[hybrid DFT (HSE06)] 4H-SiC (P63mc), Mg on Si's site, in its lowest form at each charge (remark: not checked against measurements): formation energy relative to the unstrained crystal at -1.5% hydrostatic volume strain, defect charge 0 = 164 meV, formation energy relative to the unstrained crystal at +1.5% hydrostatic volume strain, defect charge 0 = -164 meV, change in defect formation energy at -2% biaxial strain in the (001) plane for charge state 0 = 263 meV, change in defect formation energy at +2% biaxial strain in the (001) plane for charge state 0 = -328 meV, E_form(ε = -1%) − E_form(ε = 0), uniaxial σ ∥ [100], q = 0, lowest-energy orientation = 52 meV, E_form(ε = +1%) − E_form(ε = 0), uniaxial σ ∥ [100], q = 0, lowest-energy orientation = -66 meV
[hybrid DFT (HSE06)] monoclinic HfO2 (P21/c), interstitial Mo, in its lowest form at each charge (remark: the supercell may bias an open shell's anisotropy; not checked against measurements): variation in defect formation energy with Fermi level at the top of the valence band, charge state +2, isotropic volume change of -1.5% = 149 meV, variation in defect formation energy with Fermi level at the top of the valence band, charge state +2, isotropic volume change of +1.5% = -179 meV, change in defect formation energy at -2% biaxial strain in the (001) plane for charge state +2, with the Fermi level at the VBM = 122 meV, change in defect formation energy at +2% biaxial strain in the (001) plane for charge state +2, with the Fermi level at the VBM = -181 meV, change in defect formation energy at -1% strain under uniaxial stress along [100], charge state +2, Fermi level at the VBM = -56 meV, change in defect formation energy at +1% strain under uniaxial stress along [100], charge state +2, Fermi level at the VBM = 45 meV
[hybrid DFT (HSE06)] wurtzite AlN (P63mc), Mn on Al's site, in its lowest form at each charge (remark: not checked against measurements): variation in defect formation energy with Fermi level at the top of the valence band, charge state -1, isotropic volume change of -1.5% = 124 meV, variation in defect formation energy with Fermi level at the top of the valence band, charge state -1, isotropic volume change of +1.5% = -124 meV, change in defect formation energy at -2% biaxial strain in the (001) plane for charge state -1, with the Fermi level at the VBM = 407 meV, change in defect formation energy at +2% biaxial strain in the (001) plane for charge state -1, with the Fermi level at the VBM = -449 meV, ΔE_form (-1% strain, uniaxial stress ∥ [100], q = -1, EF at VBM, most stable orientation) = 78 meV, ΔE_form (+1% strain, uniaxial stress ∥ [100], q = -1, EF at VBM, most stable orientation) = -82 meV
[hybrid DFT (HSE06)] InGaZnO₄ (No. 10), Sn_In-Vac_In pair, ordered-cation model, ground-state structure for each q (remark: not checked against measurements): variation in defect formation energy with Fermi level at the top of the valence band, charge state -2, isotropic volume change of -1.5% = -27 meV, variation in defect formation energy with Fermi level at the top of the valence band, charge state -2, isotropic volume change of +1.5% = 17 meV, change in defect formation energy at -2% biaxial strain in the (001) plane for charge state -2, with the Fermi level at the VBM = -125 meV, change in defect formation energy at +2% biaxial strain in the (001) plane for charge state -2, with the Fermi level at the VBM = -6 meV, change in defect formation energy at -1% strain under uniaxial stress along [100], charge state -2, Fermi level at the VBM = -18 meV, change in defect formation energy at +1% strain under uniaxial stress along [100], charge state -2, Fermi level at the VBM = 7 meV
[hybrid DFT (HSE06)] Si, point defect Rh_Si, ground-state configuration in each charge state: variation in defect formation energy with Fermi level at the top of the valence band, charge state +1, isotropic volume change of -1.5% = -31 meV, variation in defect formation energy with Fermi level at the top of the valence band, charge state +1, isotropic volume change of +1.5% = 30 meV, strain-induced change in formation energy of the defect in charge state +1 with the Fermi level at the valence band maximum, most favourable orientation, (001) biaxial strain of -2% = 25 meV, strain-induced change in formation energy of the defect in charge state +1 with the Fermi level at the valence band maximum, most favourable orientation, (001) biaxial strain of +2% = 204 meV, ΔE_form (-1% strain, uniaxial stress ∥ [110], q = +1, EF at VBM, most stable orientation) = 59 meV, ΔE_form (+1% strain, uniaxial stress ∥ [110], q = +1, EF at VBM, most stable orientation) = 49 meV
[hybrid DFT (HSE06)] GaN, F_N-O_N pair, ground-state configuration in each charge state (remark: not checked against measurements): variation in defect formation energy with Fermi level at the top of the valence band, charge state +1, isotropic volume change of -1.5% = 110 meV, variation in defect formation energy with Fermi level at the top of the valence band, charge state +1, isotropic volume change of +1.5% = -113 meV, change in defect formation energy at -2% biaxial strain in the (001) plane for charge state +1, with the Fermi level at the VBM = 385 meV, change in defect formation energy at +2% biaxial strain in the (001) plane for charge state +1, with the Fermi level at the VBM = -319 meV, ΔE_form (-1% strain, uniaxial stress ∥ [100], q = +1, EF at VBM, most stable orientation) = 86 meV, ΔE_form (+1% strain, uniaxial stress ∥ [100], q = +1, EF at VBM, most stable orientation) = -50 meV